Simulation summary

[DFT-PBEsol] Zn3CdMg2O6 in Cm, #8 (remark: doubtful): εs = 8.8
[DFT-PBEsol] CdPt2CaSr in Imm2, #44, (010) face, 8.8 Å thick: electronic density of states near the Fermi level (within about 0.2 eV) = 0.476 states/eV per atom